[vdW-DF2] tetragonal Sc2Pt9Ni (space group P4/mmm), Ti dopant on a Sc site (TiSc), site fraction 1/4: density of states within about 0.4 eV of the Fermi level = 0.948 states/eV per atom
[AM05] cubic Cs2RbAsF6 (space group Fm-3m), Pb dopant on an As site (PbAs), site fraction 1/4 (remark: doubtful: the moment doesn't fit the electron count, so bands are partly filled on this k-mesh): net spin moment of the cell = 0.751 μB, largest spin moment on one atom = 0.221 μB
[PET-OMat-S (machine-learned potential)] hexagonal Y3CuSiS7 (space group P63), Cl dopant on a S site (ClS) (site 1 of 3), site fraction 1/28: substitution energy = 0.02 eV
[BLYP] monoclinic VB3 (space group C2/m), (001) face, 16.5 Å thick film (remark: doubtful: it includes the strain energy of another functional's geometry): surface energy = 2.67 J/m²
[HSE] MgHf4N5, (001) slab, thickness ≈ 9 Å, indexed as {100} in the underlying cubic cell (remark: doubtful: this k-mesh is coarse for a metal): work function = 1.53 eV
[GGA-PBEsol] tetragonal ordered Hg0.5Zn0.5O (space group I-42d), In dopant on a Hg site (InHg), site fraction 1/8: substitution energy = -2.83 eV
[MACE-MPA-0 (machine-learned potential)] tetragonal Co2CuAl3 (space group P4/mmm), (110) face, 4.0 Å thick film: surface energy = 1.77 J/m²
[LDA] rhombohedral aluminium (space group R-3m), (10-11) face, 12.2 Å thick film: surface energy = 0.94 J/m² [experimental value: Al (Fm-3m): mean surface energy = 0.98 J/m² (solid-vapor surface)]